{"compound": "an O vacancy near the interface of monoclinic HfO2(001) on amorphous SiO2", "system": "3.4 Å into the amorphous SiO2 from interface 1, at a site bonded to 2 Si", "method": "TASK", "remark": "one site in one model; a metastable level in HSE06; the same calculation in HSE06 missed its lab check", "ε(+2/+1) − E_VBM (monoclinic HfO2) [eV]": 2.10, "ε(+1/0) − E_VBM (monoclinic HfO2) [eV]": 1.04}